Computed values

| Crystal | System | Theory | Remark | Result |
|---|---|---|---|---|
| Ge(110), with one F on each top Ge atom | etch step Cl2(g) → Cl (on its neighbour Ge) + Cl (on the site's own Ge), with the surface's Ge-Ge (the named bond) parted (the first reaction of Cl2 near the Ge-Ge chain bond of (*Ge)(*GeF)GeF2; once the site has reacted with 1 F2), 1.36 nm² cell | r2SCAN+rVV10 | - | ZPVE correction to the activation barrier from the adsorbed state -0.01 eV; zero-point energy correction to the transition-state energy, relative to the separated reactants 0.01 eV; zero-point correction to the adsorption energy before reaction 0.02 eV; zero-point contribution to the reaction energy, referenced to the separated reactants and taken to the product 0.04 eV |
| α-cristobalite SiO2(101) with 4.9 single silanols per nm² | reaction Al-O-H* + LaCp3 → Al-O-La(C5H5)2* + CpH (next cycle's ligand exchange; following O-H* + AlMe3 → O-AlMe2* + CH4 and then O-AlMe2* + H2O → O-AlMe(OH)* + CH4 and then O-AlMe(OH)* + H2O → O-Al(OH)2* + CH4; the grafted Al is bonded to one O and one OH of the surface), 1.63 nm² cell | r2SCAN+rVV10 | the reference surface relaxed to a lower form; the starting fragment isn't quite the equation's | ZPE(TS) − ZPE(adsorbed reactants) -0.14 eV; zero-point energy correction to the transition-state energy relative to the separated reactants -0.14 eV; zero-point energy correction to the adsorption energy before reaction 0.00 eV; reaction zero-point energy change ΔZPE (infinitely separated reactants to infinitely separated products) -0.05 eV |